Calculated properties

Formula & Space group & System & Functional & Formation energy from the elements [eV/atom] & experiment \\
\hline
La2Mo2O7 & Pnnm & - & r2SCAN+U & -2.85 & - \\
Sc4Hf3O12 & P-1 & - & r2SCAN & -3.82 & - \\
PdSe & P4_2/mbc & - & HSE06 & -0.50 & - \\
Ti3Ru6AlSi2 & Immm & - & r2SCAN & -0.87 & - \\
MnPd5Cd2 & C2/m & - & r2SCAN & -0.40 & - \\
GdCuCd7Zn7Te8Se8 & Cm & - & r2SCAN+rVV10 & -0.66 & - \\
YZr2N3 & P-3m1 & - & r2SCAN & -1.96 & - \\
CsTaN2 & I-42d & - & HSEsol & -1.02 & - \\
Ni2Cu2Zn3Ge & R-3m & - & r2SCAN+rVV10 & -0.17 & - \\
BiScO3 & Pnma & - & r2SCAN & -2.53 & - \\
CaHg2O2 & Cmc21 & - & r2SCAN & -1.51 & - \\
Zr2Ta3 & P42/mnm & no spin & r2SCAN & 0.09 & - \\
P2O5 & P4_12_12 & - & r2SCAN & -2.09 & P4O10 (hexagonal, R3c): formation enthalpy = -2984 kJ/mol (298 K) \\
Rb2CoAs2O7 & P-421m & - & r2SCAN+U & -1.72 & - \\
SmRuGe & I4/mmm & - & r2SCAN & -0.79 & - \\
LiMg3AlTeSe4 & R-3m & - & r2SCAN+rVV10 & -1.23 & - \\
SrCaOBrCl & C2/m & - & r2SCAN & -2.78 & - \\
Ca16PbSi7O32 & Pm & - & PBE0 & -3.04 & - \\
Mg8Hg3MoSbTe11 & P1 & - & r2SCAN+rVV10 & -0.58 & - \\
Ac6WO12 & R-3 & - & r2SCAN & -3.43 & - \\
Pd2Pt3Al2 & Ibam & - & r2SCAN & -0.76 & - \\
La2RuRhGe2 & P-4m2 & - & PBEsol & -0.81 & - \\
TbLu3Fe4Si8 & Pm & - & r2SCAN & -0.59 & - \\
KSc6Te6Se3 & P-31m & - & r2SCAN+rVV10 & -1.57 & - \\